Calculated properties

Task: estimate the transition-state theory on rev-vdW-DF2//r²SCAN+rVV10 (no better than guessing on published processes) result for the initial uptake of MoCl5 with no inhibitor on bare Mo(110) versus aminated monoclinic HfO2(001), with 3.8 bridging NH2 and 3.8 bridging OH per nm² (at 10 Pa precursor) (remark: this method missed its lab check on sticking probabilities; first steps on ideal surfaces, not a film's selectivity; the slab has a lower form; this approach missed its lab check on selectivity; uptake on Mo(110) may be too high).
Answer: log10 of the uptake rate on Mo(110) over that on nitrided HfO2 (250 °C) 0.0, log10 of the uptake rate on Mo(110) over that on nitrided HfO2 (400 °C) 0.0 and log10 of the uptake rate on Mo(110) over that on nitrided HfO2 (550 °C) 0.1